{"compound": "diamond cubic Si", "system": "Nb_i center, charge 0, spin 1/2, about C3v symmetry, nucleus: Si with 4 Si at 2.33 to 2.35 Å, 4.53 Å from the atom with the most spin, mean of 3 alike", "method": "HSE06", "remark": "sensitive to the k-mesh; the isotropic part lacks core polarization", "smallest-magnitude principal value of the ²⁹Si hyperfine tensor [MHz]": -12.1, "²⁹Si hyperfine parameter A_2 (principal values ordered by magnitude) [MHz]": -12.1, "silicon-29 hyperfine interaction along the principal axis of strongest coupling [MHz]": -13.6}
{"compound": "5-cation-layer free-standing (111) slab of cubic P-43m HfO2", "system": "each face losing 2 O per 44 Å² and gaining 2 F for every O lost", "method": "r²SCAN on r²SCAN+rVV10 geometries", "remark": "not checked against measurements; the film left that phase as it relaxed, and what it became depends on the search", "area-normalized excess energy ΔE/2A (average of both faces, relative to the crystal and free HF and H2O at 0 K) [J/m2]": -0.552, "E_rel w.r.t. bulk monoclinic P21/c, HF(g) and H2O(g) at 0 K [meV per cation]": 23.3, "magnitude of the vacuum-level step across the film [eV]": 0.00}